Calculated properties

PBEsol predicts that Ca4PAsI2 (space group P2/m) has a static permittivity of 12.6.
r2SCAN gives hexagonal InGaO3 (space group P63/mmc) (-2.25% uniaxial strain along [11-20]) a static permittivity of 11.7.
r2SCAN predicts that Na2AgPO4 (space group I-42m) has a static permittivity of 5.7.
PBEsol gives SnAgI3 (space group P1) (remark: doubtful) a static permittivity of 35.9.
r2SCAN+D4 predicts that NH4At (space group P-43m) has a static permittivity of 7.4.
PBEsol predicts that ZnBa2O3 (space group Pnma) has a static permittivity of 18.1.
r2SCAN gives MgLi2Br3Cl (space group Amm2) a static permittivity of 9.5.
PBEsol gives In2Zn5S8 (space group I-4m2) a static permittivity of 10.0.
Experiment gives unstrained WSrO4 (I41/a) a static permittivity of 7.9 (ceramic, microwave frequency). PBEsol gives tetragonal WSrO4 ([110] axis strained by +1.6%, remaining dimensions unchanged) a static permittivity of 9.6.
PBEsol predicts that BiSbO3 (space group Pna21) (under uniaxial strain of +1.5% in the [100] direction) has a static permittivity of 29.4.
r2SCAN gives ordered Mg0.5Cd0.5S0.25Se0.75 (space group P3m1) (+2% equibiaxial strain in (11-20), other strain components zero) a static permittivity of 8.4.
In experiments on Ge3N4 (amorphous), the static permittivity is 8 (film, vapor deposited, average over growth temperatures). r2SCAN gives γ-Ge3N4 a static permittivity of 14.8.
PBEsol predicts that Be4CsP2As (space group P4/mmm) (remark: doubtful) has a static permittivity of 14.4.
r2SCAN predicts that BaMg2O3 (space group Immm) (at 4 GPa) has a static permittivity of 13.7.
r2SCAN predicts that ordered Mg0.5Zn0.5Se0.5S0.5 (space group P1) ((001) plane strained biaxially by +1.2%) has a static permittivity of 9.2.
r2SCAN predicts that GeAl2O4 (space group Ama2) has a static permittivity of 7.5.
r2SCAN+D3(BJ) gives K2AlInO4 (space group P2/m) a static permittivity of 11.4.
PBEsol gives ZrHf2Pb3O9 (space group P3m1) a static permittivity of 48.5.
PBEsol predicts that ordered Mg0.4Hg0.2Zn0.4Se (space group I-4m2) (remark: doubtful) has a static permittivity of 11.3.
In experiments on SiO2 (amorphous, vitreous silica), the static permittivity is 3.8 (293 K). r2SCAN predicts that SiO2 (space group Pbca) has a static permittivity of 9.9.
PBEsol gives Sr4As2HBr (space group R-3m) a static permittivity of 19.0.
r2SCAN predicts that ordered Sn0.75Ge0.25O2 (space group Immm) has a static permittivity of 12.5.
r2SCAN predicts that Al2CaO4 (space group P21/m) has a static permittivity of 9.8.
r2SCAN+D3(BJ) predicts that LaOH (space group F-43m) has a static permittivity of 16.9.